Ni₂CoFe₂Mn (P4mm, no. 99) by PBEsol → bulk elastic modulus 232 GPa
potassium germyl (Pm, no. 6), Sn substituting for Ge, substituted fraction x = 1/6 by HSE06 → substitutional energy 0.40 eV
InCu₆Ag (P-6m2, no. 187), Pd substituting for Cu (site 1 of 2), substituted fraction x = 1/18 by SevenNet-l3i5 (machine-learned potential) → substitutional energy -0.64 eV
BZO (R-3c, no. 167), (10-10) surface plane, 6.8-Å-thick slab by HSE06 → nearest-neighbor distance averaged over all atoms 2.073 Å, distance between the top and bottom atomic planes of the slab 6.727 Å, smallest interatomic separation 1.898 Å